r²SCAN+rVV10 gives monoclinic Si<sub>3</sub>CCl<sub>7</sub> in No. 15 a mean Bader charge (Si) of 2.70 e, a mean Bader charge (C) of -2.79 e and a mean Bader charge (Cl) of -0.76 e.

r²SCAN+rVV10 predicts that tetragonal C<sub>10</sub>H<sub>6</sub>Cl<sub>6</sub>CoN<sub>2</sub> in No. 117 has an electrons per atom (filled shells, H 1s) of 0.7, a band centre from the valence band top (filled shells, H 1s) of -6.83 eV, an electrons per atom (filled shells, Cl 3p) of 5.2 and a band centre from the valence band top (filled shells, Cl 3p) of -3.31 eV.

r²SCAN+U predicts that tetragonal PbMnS<sub>2</sub>O<sub>8</sub> in No. 96 has a field gradient Vzz (S) of 0.69 ×10²¹ V/m², a field gradient's asymmetry (S) of 0.66, a quadrupole coupling size (S) of 1.15 MHz and a highest NQR line (S) of 0.617 MHz.

r²SCAN gives orthorhombic CaLaPtAu intermetallic in No. 38 a bulk modulus of 71 GPa.

r²SCAN gives hexagonal Ti<sub>6</sub>SiTe<sub>2</sub> in No. 189 a field gradient Vzz (Si) of -2.07 ×10²¹ V/m², a field gradient's asymmetry (Si) of 0.00, a field gradient Vzz (Te) of -2.01 ×10²¹ V/m² and a field gradient's asymmetry (Te) of 0.00.

r²SCAN gives Sr2Au6GaSn in Pmmn a field gradient Vzz (Sr) of -1.83 ×10²¹ V/m², a field gradient's asymmetry (Sr) of 0.17, a quadrupole coupling size (Sr) of 13.5 MHz, a highest NQR line (Sr) of 2.25 MHz, a field gradient Vzz (Ga) of -3.10 ×10²¹ V/m² and a field gradient's asymmetry (Ga) of 0.92.

r²SCAN gives tetragonal VRuGa intermetallic in No. 107 a nearest neighbours (V–Ru) of 2.52 Å and a nearest neighbours (V–Ga) of 2.63 Å.

HSE06 predicts that Ca2TaMoO6 in P21/c has a calculated band gap of 2.35 eV.

r²SCAN predicts that Sc4AgAuGa2 in R-3m has a mean Bader charge (Sc) of 1.53 e, a mean Bader charge (Ag) of -1.31 e, a mean Bader charge (Au) of -1.93 e and a mean Bader charge (Ga) of -1.44 e.

r²SCAN shifted to the HSE06 gap predicts that monoclinic Mg<sub>2</sub>UO<sub>10</sub>P<sub>2</sub> in No. 12 has a refractive index at 589 nm (at 10° from c) of 1.72, a refractive index at 589 nm (along b) of 1.80 and a refractive index at 589 nm (nearly perpendicular to the bc plane) of 1.81.

r²SCAN predicts that Hf3Pd2Al4 in C2/m has a resistivity times mean free path along worst axis of 23.0 ×10⁻¹⁶ Ω m².

r²SCAN+rVV10 gives triclinic C<sub>28</sub>H<sub>22</sub>Cd<sub>3</sub>O<sub>20</sub>P<sub>4</sub> in No. 2 a bulk modulus of 24 GPa.

r²SCAN predicts that orthorhombic Mg<sub>8</sub>PdCu<sub>2</sub> intermetallic in No. 71 has a mean Bader charge (Mg) of 1.40 e, a mean Bader charge (Pd) of -4.37 e and a mean Bader charge (Cu) of -3.39 e.

r²SCAN gives rhombohedral Fe<sub>6</sub>CoPt intermetallic in No. 166 an absorption of a small sphere in water (400 to 700 nm) of 16 μm²/μm³ and an absorption of a small sphere in water (700 to 1350 nm) of 4.7 μm²/μm³.

r²SCAN predicts that monoclinic lanthanum indium germanide La<sub>4</sub>In<sub>5</sub>Ge<sub>2</sub> in No. 10 has a states at the Fermi level of 0.56 per eV per atom.

HSE06 gives monoclinic lead neptunium bromide PbNpBr<sub>6</sub> in No. 12 a calculated band gap of 2.32 eV.